Computed values

We ran DFT-PBEsol on barium magnesium arsenide (BaMg8As6) (R-3) (remark: without LO-TO splitting) and found that its ω_max(Γ) is 304 1/cm.
We ran DFT-PBEsol on BeZn3Te4 (I-42m) (remark: without LO-TO splitting) and found that its ω_max(Γ) is 447 1/cm.